formula	symmetry	theory	remark	energy of mixing from KTaO3 and KBiO3 in the Pm-3m structure [meV/atom]
K2TaBiO6	Fm-3m	DFT (PBEsol)	doubtful: the cell and its end members may not have kept one structure	-2.290